Simulation summary

Ag (Fm-3m), Be substituting for Ag at the unstable stacking fault for 1/6[11-2] slip on (111) by RPBE on r2SCAN geometries (remark: not checked against measurements) -> E_seg at the site nearest the fault plane, negative for binding -0.032 eV
hexagonal InN, Cu_i, at Δμ(Cu) = -0.23 eV vs. the element by r2SCAN with HSE06 band edges + a hydrogenic model with r2SCAN's band mass (remark: an unsure finite-size correction; a lower state may be missing; not checked against measurements) -> energy of formation for net charge 0 with the electron chemical potential at the VBM 1.88 eV